First-principles data

Within hybrid DFT (HSE06), BaSm2CoO5 (Imm2) (remark: 4f levels left out) is found to have a calculated band gap of 3.2 eV. SrCaZn(001) surface (Pnma) was studied in DFT (r2SCAN), where its surface energy equals 0.5 J/m². The (110) surface of Ti3Si (P42/n) was studied in DFT (PBEsol), where its surface energy equals 2.1 J/m². Ba2CrNbO6 (P63/mmc) was studied in r²SCAN+U, where its largest atomic moment equals 2.33 μB, its magnetisation equals 0.00 T and its lead of parallel spins over the best other order equals -61 meV per magnetic atom. Within r²SCAN+U, Ba3Mn2RuO9 (R3m) is found to have a volume of 13 Å³ per atom. Within Boltzmann equation in r²SCAN, with Cu's mass set to 107.9, Cu2CdSiSeS3 (Cm) (temperature: 300, mass of: Cu, mass: 107.9) is found to have a mean lattice thermal conductivity at 300 K by the Boltzmann equation in r2SCAN, with one element's mass changed of 3.06 W/(m K), a lattice thermal conductivity in its best direction at 300 K by the Boltzmann equation in r2SCAN, with one element's mass changed of 3.48 W/(m K), a lattice thermal conductivity in its worst direction at 300 K by the Boltzmann equation in r2SCAN, with one element's mass changed of 2.53 W/(m K), a ratio of the best direction's lattice thermal conductivity to the worst's at 300 K by the Boltzmann equation in r2SCAN, with one element's mass changed of 1.37, a mean lattice thermal conductivity with one isotope of each element at 300 K by the Boltzmann equation in r2SCAN, with one element's mass changed of 3.09 W/(m K) and a mean width of the phonons, as a share of their frequency, at 300 K by the Boltzmann equation in r2SCAN, with one element's mass changed of 2.90 %. Within Meep, on r²SCAN, ZrCo3Si2 (C2/m) (gap: HSE06, wavelength: 193, period: 100, width: 30, height: 150) is found to have a wire-grid extinction ratio at 193 nm of 23.6 dB and a wire-grid transmittance at 193 nm of 29 %. BaSn3O4 (P-62c) was studied in r²SCAN+rVV10, where its formation energy equals -1.9 eV per atom. Nb2Fe3Co (P63/mmc) was studied in DFT (r2SCAN), where its magnetic moment equals 1.5 μB per atom. Rh2Pt7 (P-31m) was studied in r²SCAN+rVV10, where its largest atomic moment equals 1.01 μB, its magnetisation equals 0.41 T, its size of the spin polarisation at Fermi level equals 2 % and its lead of parallel spins over the best other order equals 11 meV per magnetic atom. LaIrIn2(010) surface (Cmcm) was studied in DFT (r2SCAN), where its surface energy equals 0.9 J/m². NaCuZrS3 (Cmcm) was studied in DFT (r2SCAN), where its density equals 3.87 g/cm³, its energy above competing phases equals -17 meV/atom and its cohesive energy equals 4.67 eV/atom. Within DFT (r2SCAN), Zr2Mo2C3 (C2/m) is found to have a width of the hyperbolic range of photon energy of 0.00 eV, a chroma C* of 5, a lightness L* of 76.8, a redness a* of -1, a yellowness b* of 5 and a least plasma energy over polarisations of 3.61 eV. Within r²SCAN, from the Fermi surface, 1T-ZrTe2 is found to have a mean plasma frequency of 2.23 eV. YZnAlGe2 (P3m1) was studied in isotropic Eliashberg theory in r²SCAN, where its superconducting temperature by isotropic Eliashberg theory in r2SCAN, with any correction for spin-orbit coupling equals 0.0 K. Within PBEsol+U, on the structure from r²SCAN+rVV10, Cd3MnTe4 (Pmm2) is found to have an electronic permittivity of 8.22. Sr3Ge2O7 (P21/c) was studied in r²SCANh, where its electronic permittivity equals 2.84, its lowest optical vibration at Γ equals 56 cm⁻¹ and its highest vibration at Γ, with the longitudinal shift equals 843 cm⁻¹. Within Boltzmann equation in r²SCAN, BiZrO4 (P-1) is found to have a share of the lattice thermal conductivity that is tunnelling between modes at 300 K by the Boltzmann equation in r2SCAN of 23.44 %, a ratio of the best direction's lattice thermal conductivity to the worst's at 300 K by the Boltzmann equation in r2SCAN of 1.18, a lattice thermal conductivity in its worst direction at 300 K by the Boltzmann equation in r2SCAN of 2.14 W/(m K), a mean width of the phonons, as a share of their frequency, at 300 K by the Boltzmann equation in r2SCAN of 3.16 %, a mean lattice thermal conductivity at 300 K by the Boltzmann equation in r2SCAN of 2.35 W/(m K) and a mean lattice thermal conductivity in r2SCAN at 300 K in grains of 20 nm of 1.5 W/(m K). HfZr2N (Cmc21) was studied in DFT (r2SCAN), where its spin polarisation of the current, negative for the minority spin equals 0.00 %, its lowest plasma frequency of any direction equals 1.61 eV, its highest plasma frequency of any direction equals 3.26 eV, its resistivity times mean free path equals 22.7 10⁻¹⁶ Ω m², its resistivity times mean free path, along the best axis equals 16.3 10⁻¹⁶ Ω m² and its resistivity times mean free path, along the worst axis equals 45.7 10⁻¹⁶ Ω m². Within hybrid DFT (HSE06), CaMgS2 (R-3m) is found to have a magnetic moment of 0.0 μB per atom. LiNbN2 (Pnma) was studied in Boltzmann equation in the hybrid HSE06, where its share of the lattice thermal conductivity that is tunnelling between modes at 300 K by the Boltzmann equation in HSE06 equals 4.74 %, its ratio of the lattice thermal conductivity in HSE06 at 300 K in the best direction to that in the worst equals 1.99, its lattice thermal conductivity in HSE06 at 300 K in the worst direction equals 6.63 W/(m K), its mean width of the phonons, as a share of their frequency, in HSE06 at 300 K equals 2.3 % and its mean lattice thermal conductivity at 300 K by the Boltzmann equation in HSE06 equals 9.09 W/(m K). Within DFT (r2SCAN), Sr2Ca2Sb2O (I4/mmm) is found to have a formation energy of -1.9 eV per atom. Within DFT (r2SCAN), Ag5Al6 (C2/m) is found to have a bulk modulus of 102 GPa. The (20-1) surface of Ca3NiSn3 (C2/m) (no spin) was studied in r²SCAN+rVV10, where its surface energy equals 0.7 J/m². Within DFT (r2SCAN), AuSbAs(100) surface (P213) is found to have a work function of 4.8 eV. CaMg2H6 (P4/mmm) was studied in hybrid DFT (HSE06), where its calculated least direct gap equals 3.42 eV. CaFe2O4-type MgAl2O4 was studied in DFT (r2SCAN), where its density equals 3.96 g/cm³, its energy above competing phases equals 91 meV/atom and its cohesive energy equals 6.06 eV/atom. In experiments on MgAl2O4 (Fd-3m), the cohesive energy is 6.101 eV per atom. In experiments on MgAl2O4 (spinel, Fd-3m), the density is 3581 kg/m³. ordered Hf0.5Zr2.5Si2(210) surface (P4/m) was studied in DFT (r2SCAN), where its work function equals 3.8 eV. Within DFT (r2SCAN), Sr3Hg2(211) surface (P4/mbm) is found to have a surface energy of 0.5 J/m². Within r²SCAN, with independent particles, Fe3Se8 (R-3) (gap: HSE06) is found to have a thickness for an optical density of 3 at 193 nm of 76 nm, a film's refractive index n at 193 nm of 1.96 and a film's extinction coefficient k at 193 nm of 1.40. Within r²SCANh, SrZnB2O5 (C2/c) (remark: without LO-TO splitting) is found to have a highest zone-center phonon of 1465 cm⁻¹. Sr3Ru2O9 (P-1) was studied in DFT (r2SCAN), where its bulk modulus equals 66 GPa.